DFT results

Task: estimate the HISS result for the neutral S vacancy (V$_{S}$) (site 1 of 4) in a sheet of Hf$_{3}$PtS$_{8}$ (36-atom cell).
Answer: calculated largest energy gap near the Fermi level 1.037 eV and calculated energy gap between occupied and unoccupied states 1.037 eV